First-principles data

LDA run on IrNiCu (space group I4mm), at 7.5 GPa finished: density of states within about 0.2 eV of the Fermi level = 1.194 states/eV per atom, mean Fermi velocity = 2.841 10⁵ m/s
PBEsol run on Ga1 Y3 (space group Pm-3m) finished: density of states within about 0.2 eV of the Fermi level = 1.204 states/eV per atom, mean Fermi velocity = 2.918 10⁵ m/s, Drude plasma energy (mean over directions) = 3.802 eV, resistivity times mean free path, ρλ (mean over directions) = 11.84 10⁻¹⁶ Ω m²
HSE06 run on Al5 Rh1 W4 (space group P4/m), same cell size and shape as Ru4RhAl5 finished: density of states within about 0.2 eV of the Fermi level = 0.425 states/eV per atom
PBEsol run on Ba2 Cu1 Si1 (space group R3m) finished: density of states within about 0.2 eV of the Fermi level = 0.774 states/eV per atom, mean Fermi velocity = 3.104 10⁵ m/s, shear modulus (Hill average) = 5.90 GPa, Young's modulus (Hill average) = 15.35 GPa, elastic constant C11 = 32.03 GPa, elastic constant C12 = -1.21 GPa